We ran r2SCAN on an oxygen vacancy neighboring fluorine on the oxygen site in C-type scandium oxide (charge state +1) (remark: such values missed their lab check, which had only other elements) and found that its initial-state Sc 2p core-level binding energy shift relative to the pristine crystal for an atom 3.8 Å from the defect center is -0.02 eV.